Cu4Au3Zn4 in Immm
functional: r2SCAN
d$_{NN}$(Cu–Zn): 2.53 angstrom
d$_{NN}$(Au–Zn): 2.71 angstrom

monoclinic Ga$_2$Ir$_4$Sr$_3$ in #12
functional: r2SCAN
first-neighbor distance r(Ir–Ir): 2.48 angstrom
d$_{NN}$(Ir–Ga): 2.54 angstrom
d$_{NN}$(Sr–Ir): 2.97 angstrom

rhombohedral CdRb$_2$Cs$_2$As$_2$ in #166
functional: r2SCAN+rVV10
d$_{NN}$(Cd–As): 2.48 angstrom
d$_{NN}$(Cs–As): 3.61 angstrom
d$_{NN}$(Rb–As): 3.63 angstrom

tetragonal Ga$_4$Ir$_3$MgLa$_2$ in #115
functional: r2SCAN
d$_{NN}$(Ir–Ga): 2.54 angstrom
d$_{NN}$(Mg–Ga): 2.61 angstrom
d$_{NN}$(La–Ir): 3.20 angstrom

RbAm2Cl8 in C2/m
functional: r2SCAN+rVV10
d$_{NN}$(Am–Cl): 2.76 angstrom
d$_{NN}$(Rb–Cl): 3.31 angstrom

monoclinic Mo$_3$Dy$_2$Si$_4$ in #14
functional: r2SCAN
first-neighbor distance r(Si–Si): 2.51 angstrom
d$_{NN}$(Mo–Si): 2.52 angstrom
d$_{NN}$(Dy–Si): 2.80 angstrom

C7H9BrClNO4 in P-1
functional: r2SCAN+rVV10
d$_{NN}$(H–N): 1.03 angstrom
d$_{NN}$(C–H): 1.08 angstrom
first-neighbor distance r(C–C): 1.38 angstrom
d$_{NN}$(O–Cl): 1.44 angstrom
d$_{NN}$(C–Br): 1.90 angstrom

orthorhombic chromium pentafluoride in #19
functional: r2SCAN+U+rVV10
d$_{NN}$(Cr–F): 1.69 angstrom

triclinic C$_8$H$_7$N$_3$O$_2$ in #2
functional: r2SCAN+rVV10
d$_{NN}$(C–H): 1.08 angstrom
d$_{NN}$(C–O): 1.21 angstrom
d$_{NN}$(C–N): 1.29 angstrom
first-neighbor distance r(C–C): 1.39 angstrom

trigonal Cu$_3$P$_2$S$_8$ in #164
functional: r2SCAN+rVV10
d$_{NN}$(P–S): 1.97 angstrom
d$_{NN}$(Cu–S): 2.36 angstrom

orthorhombic Pt$_3$Sr$_2$Si$_5$ in #72
functional: r2SCAN
d$_{NN}$(Pt–Si): 2.46 angstrom
d$_{NN}$(Sr–Si): 3.11 angstrom

RbTe2O6 in Fd-3m
functional: r2SCAN
d$_{NN}$(Te–O): 1.97 angstrom
d$_{NN}$(Rb–O): 3.19 angstrom

orthorhombic La$_3$ON$_2$ in #71
functional: r2SCAN
d$_{NN}$(La–N): 2.58 angstrom
d$_{NN}$(La–O): 2.63 angstrom

orthorhombic Ir$_5$CoW$_2$ in #38
functional: r2SCAN
d$_{NN}$(W–Ir): 2.65 angstrom
d$_{NN}$(W–Co): 2.67 angstrom
first-neighbor distance r(Ir–Ir): 2.68 angstrom

trigonal Mo$_2$TiSe$_4$S$_2$ in #156
functional: r2SCAN+rVV10
d$_{NN}$(Ti–S): 2.43 angstrom
d$_{NN}$(Mo–Se): 2.53 angstrom

monoclinic In$_5$Au in #12
functional: r2SCAN
d$_{NN}$(Au–In): 2.88 angstrom
first-neighbor distance r(In–In): 2.97 angstrom

triclinic C$_{14}$H$_{28}$Co$_3$N$_6$O$_{20}$P$_4$ in #2
functional: r2SCAN+rVV10
d$_{NN}$(H–O): 0.98 angstrom
d$_{NN}$(N–H): 1.03 angstrom
d$_{NN}$(H–C): 1.07 angstrom
d$_{NN}$(C–O): 1.26 angstrom
d$_{NN}$(N–C): 1.33 angstrom
d$_{NN}$(P–O): 1.50 angstrom

orthorhombic Sn$_3$In$_8$Ba$_3$ in #71
functional: r2SCAN
first-neighbor distance r(In–In): 2.91 angstrom
d$_{NN}$(In–Sn): 3.02 angstrom
d$_{NN}$(Ba–Sn): 3.63 angstrom
d$_{NN}$(Ba–In): 3.67 angstrom

WFe4Zn in F-43m
functional: r2SCAN
first-neighbor distance r(Fe–Fe): 2.36 angstrom
d$_{NN}$(Fe–Zn): 2.77 angstrom
d$_{NN}$(W–Fe): 2.78 angstrom

orthorhombic ZnNi$_3$La$_2$ in #69
functional: r2SCAN
first-neighbor distance r(Ni–Ni): 2.36 angstrom
d$_{NN}$(Ni–Zn): 2.43 angstrom
d$_{NN}$(La–Ni): 3.08 angstrom
d$_{NN}$(La–Zn): 3.13 angstrom

tetragonal Sn$_3$MgBa in #107
functional: r2SCAN
d$_{NN}$(Mg–Sn): 2.84 angstrom
d$_{NN}$(Ba–Sn): 3.82 angstrom

Y4Sc2Zn3C3 in C2/c
functional: r2SCAN
d$_{NN}$(Sc–C): 2.25 angstrom
d$_{NN}$(Y–C): 2.50 angstrom
first-neighbor distance r(Zn–Zn): 2.55 angstrom

orthorhombic VTi$_2$O$_5$ in #63
functional: r2SCAN+U
d$_{NN}$(Ti–O): 1.85 angstrom
d$_{NN}$(V–O): 1.98 angstrom

cubic PuKCs$_2$Br$_6$ in #225
functional: r2SCAN+U
d$_{NN}$(Pu–Br): 2.86 angstrom
d$_{NN}$(K–Br): 3.11 angstrom
d$_{NN}$(Cs–Br): 4.22 angstrom

C12H17N4O6P in Pmn21
functional: r2SCAN+rVV10
d$_{NN}$(P–O): 1.50 angstrom

cubic IrMg$_2$Ca$_6$ in #225
functional: r2SCAN
d$_{NN}$(Ca–Ir): 2.70 angstrom
d$_{NN}$(Ca–Mg): 3.83 angstrom

orthorhombic Mo$_6$WV in #65
functional: r2SCAN
first-neighbor distance r(Mo–Mo): 2.69 angstrom
d$_{NN}$(V–Mo): 2.70 angstrom
d$_{NN}$(W–Mo): 2.71 angstrom

monoclinic WVAs$_4$ in #8
functional: r2SCAN
first-neighbor distance r(As–As): 2.44 angstrom
d$_{NN}$(V–As): 2.53 angstrom
d$_{NN}$(W–As): 2.58 angstrom

tetragonal Al$_4$CoGd$_2$Ge$_2$ in #139
functional: r2SCAN
d$_{NN}$(Co–Al): 2.43 angstrom
d$_{NN}$(Al–Ge): 2.79 angstrom
d$_{NN}$(Gd–Ge): 2.95 angstrom

monoclinic Pd$_2$Sr$_8$P in #12
functional: r2SCAN+rVV10
d$_{NN}$(Sr–P): 2.91 angstrom
d$_{NN}$(Sr–Pd): 2.96 angstrom

Al2Te5 in I4/m
functional: r2SCAN+rVV10
d$_{NN}$(Al–Te): 2.64 angstrom
first-neighbor distance r(Te–Te): 3.04 angstrom

cubic ZnCuRhTi in #216
functional: r2SCAN
d$_{NN}$(Rh–Zn): 2.61 angstrom
d$_{NN}$(Ti–Cu): 2.61 angstrom